DFT results

Crystal; Symmetry; System; Functional; Remark; Result
dinickel silicide; Pnma; silicon vacancy; RPBE + defect scattering theory; not checked against measurements; residual resistivity in the dilute limit (averaged over directions) 18.8 μΩ cm per at.%
amorphous InGaZnO4; -; "Zn atom (bonded to 4 O; 3.66 Å from the defect) at an O vacancy holding one H (charge -1; as H on metal; the missing O was bonded to 1 In, 1 Ga and 1 Zn; nearest metals Ga at 1.4 Å, In at 1.7 Å, Zn at 2.2 Å, Zn at 3.3 Å and In at 3.5 Å)"; DFT-r2SCAN; "not checked against measurements; a learned potential made the glass; metals trap two of the electrons, and in HSE06 such forms are almost never as stable as charge +1; without the cell's charged background, about 0.2 eV higher per unit of positive charge; with the core hole its sign may differ"; "initial-state Zn 1s binding-energy shift (relative to its element's mean in the defect-free film) 0.40 eV; initial-state Zn 1s binding-energy shift (relative to the same atom without the defect) 0.13 eV"